Calculated properties

r2SCAN ΔSCF run on hexagonal lanthanum sesquioxide, silicon substitutional on lanthanum complexed with a germanium substitutional on lanthanum (Si_La–Ge_La), charge 0, atom: O with 1 Si at 1.64 Å and 3 La at 2.53 to 3.26 Å, 1.6 Å from the defect (remark: such values missed their lab check) finished: O 1s binding energy shift with respect to the corresponding site in the pristine bulk = 0.80 eV, O 1s XPS chemical shift vs. the mean of all oxygen sites in the defect-free crystal = 0.94 eV, O 1s BE shift due to initial-state effects, relative to the same lattice site in the pristine bulk = 0.16 eV, core-hole screening component of the oxygen 1s XPS chemical shift vs. the same crystallographic site in the defect-free crystal = 0.64 eV